DFT results

Calculations on CoFe (Cmmm) (uniaxially strained by +1% along [001]) with DFT (PBEsol) yield a near-E_F spin polarization of -63.89 % and a longitudinal stress in uniaxial tension (+) or compression (−) of 2.516 GPa. With DFT (r2SCAN), we obtain for Cl6GeNa2Sn (P4/mmm) (under 8 GPa) a DOS near E_F (about ±0.2 eV) of 0.066 states/eV per atom. Calculations on ZnSnPAs (I212121) (-1.5% uniaxial strain along [001]) with DFT (PBE) yield a computed lowest direct band-gap energy E_dir of 0.402 eV. Calculations on SnZrGe2Si2N8 (Pm) (+1.5% biaxial strain in the (010) plane) with DFT (r2SCAN) yield a computed VBM–CBM gap of 2.01 eV.